Calculated properties

m-zirconia, C–C complex (C_O–C_O), charge -2, on the O site with 4 Zr at 2.15 to 2.27 Å and the O site with 3 Zr at 2.05 to 2.16 Å, atom: Zr with 5 O at 2.04 to 2.51 Å and 2 C at 2.13 to 2.19 Å, 2.1 Å from the defect; DFT (r2SCAN); ground-state q_Bader(Zr): 2.37 e; defect-induced change in the Bader charge on zirconium: -0.29 e